Simulation summary

With PBEsol, we obtain for the (100) surface of Ag2CuSn (Pmn21) (6.9 Å film) a surface energy γ of 0.85 J m⁻².
Calculations on a (110) slab of B2 AlPt (Pm-3m) (slab thickness = 13.0 Å) with MACE-MPA-0 (machine-learned potential) yield a surface energy γ of 0.84 J m⁻².
With MEAM (force field), we obtain for the (110) surface of NiAl4 (I4/m) (17.3 Å film) a surface energy γ of 1.26 J m⁻².
Calculations on a (100) slab of Al$_{2}$NP (P-4m2) (slab thickness = 5.3 Å) with r2SCAN yield a surface energy γ of 1.33 J m⁻².
Calculations on a (101) slab of tetrataenite (NiFe) (slab thickness = 8.2 Å) with PBE yield a surface energy γ of 2.14 J m⁻².
Calculations on a (100) slab of TiIrSi$_{2}$ (Pmn2$_{1}$) (slab thickness = 7.8 Å) with PBEsol yield a surface energy γ of 1.56 J m⁻².
Calculations on a (110) slab of Y$_{2}$Sc$_{3}$N$_{5}$ (I4/mmm) (slab thickness = 9.3 Å) with PET-OMat-S (machine-learned potential) yield a surface energy γ of 0.94 J m⁻².
Calculations on a (010) slab of ordered W$_{0.6}$Mo$_{0.4}$ (Fmmm) (slab thickness = 4.4 Å) with EAM (force field) yield a surface energy γ of 2.40 J m⁻².